Calculations on an O atom (bonded to 4 Zn; to 3 Zn without the defect; 3.94 Å from the defect) at an O vacancy with one H 4.2 Å away (charge -1; as H on metal; the missing O was bonded to 2 In and 2 Zn; the metals nearest to the vacant site are In at 1.6 Å, Zn at 2.0 Å, Zn at 2.5 Å, In at 3.1 Å and Zn at 3.3 Å) in indium zinc oxide (amorphous, 1 In per 2 Zn) with r²SCAN (remark: such values missed their lab check; a learned potential made the glass; it may ionize in a larger cell; metals trap two of the electrons, and in HSE06 such forms are almost never as stable as charge +1) yield a ¹⁷O QCC (C_Q) of 3.51 MHz and a quadrupolar asymmetry parameter η_Q of 0.38. Calculations on an O atom (bonded to 2 Ga and 1 Zn; 3.86 Å from the defect) at interstitial H (charge -1; as H on metal; nearest metals Zn at 1.7 Å, Zn at 1.8 Å, Zn at 1.9 Å, Zn at 2.6 Å and Zn at 3.3 Å) in amorphous Ga-Zn oxide (Ga:Zn = 1:2) with HSE06 on r2SCAN geometries (remark: such values missed their lab check; a learned potential made the glass; usually not the lowest form at this charge) yield a ¹⁷O QCC (C_Q) of 4.84 MHz. Calculations on an O atom (bonded to 1 Ga and 2 Zn at 1.82 to 2.03 Å) in gallium zinc oxide (amorphous, 2 Ga per 1 Zn) (pristine, quenched model 6) with HSE06 on r2SCAN geometries (remark: such values missed their lab check; a learned potential made the glass) yield a ¹⁷O QCC (C_Q) of 5.46 MHz. Calculations on an O atom (bonded to 2 In and 2 Zn; 3.46 Å from the defect) at an O vacancy with one H 3.3 Å away (charge -1; as H on metal; the missing O was bonded to 2 In and 2 Zn; the metals nearest to the vacant site are In at 1.6 Å, Zn at 1.8 Å, Zn at 2.0 Å, Zn at 2.3 Å and Zn at 3.6 Å) in In-Ga-Zn oxide (amorphous, 5:1:6 metal atomic ratio) with HSE06 on r2SCAN geometries (remark: such values missed their lab check; a learned potential made the glass; it may ionize in a larger cell; metals trap two of the electrons, and in HSE06 such forms are almost never as stable as charge +1) yield a ¹⁷O QCC (C_Q) of 3.86 MHz. Calculations on an O atom (bonded to 3 Ga at 1.86 to 2.03 Å) in indium gallium oxide (amorphous, 1 In per 5 Ga) (pristine, quenched model 6) with r²SCAN (remark: such values missed their lab check; a learned potential made the glass) yield a ¹⁷O QCC (C_Q) of 4.12 MHz and a quadrupolar asymmetry parameter η_Q of 0.27. With HSE06 on r2SCAN geometries, we obtain for an O atom (bonded to 1 In, 2 Ga and 1 Zn; 3.81 Å from the defect) at an O vacancy (charge 0; the missing O was bonded to 3 Ga; nearest metals Ga at 2.2 Å, Ga at 2.3 Å, Ga at 2.3 Å, Zn at 2.8 Å and Ga at 3.1 Å) in In-Ga-Zn oxide (amorphous, 1:4:1 metal atomic ratio) (remark: such values missed their lab check; a learned potential made the glass; includes a lasting rearrangement of the glass) a ¹⁷O QCC (C_Q) of -2.36 MHz. Calculations on an O atom (bonded to 2 Ga and 1 Zn; 3.71 Å from the defect) at interstitial H (charge +1; as a hydroxyl; nearest metals Ga at 2.3 Å, Zn at 2.3 Å, Ga at 2.6 Å, Ga at 2.7 Å and Ga at 2.8 Å) in gallium zinc oxide (amorphous, 5 Ga per 1 Zn) with HSE06 on r2SCAN geometries (remark: such values missed their lab check; a learned potential made the glass; includes a lasting rearrangement of the glass) yield a ¹⁷O QCC (C_Q) of 5.71 MHz. With LAK on r2SCAN geometries, we obtain for an O atom (bonded to 2 Ga and 1 Zn; 3.21 Å from the defect) at an O vacancy with one H 2.5 Å away (charge -1; as H on metal; the missing O was bonded to 1 Ga and 2 Zn; the metals nearest to the vacant site are Ga at 1.6 Å, Zn at 1.7 Å, Zn at 2.2 Å, Ga at 2.9 Å and Ga at 3.3 Å) in gallium zinc oxide (amorphous, 1 Ga per 1 Zn) (remark: such values missed their lab check; a learned potential made the glass; metals trap two of the electrons) a ¹⁷O QCC (C_Q) of -3.23 MHz.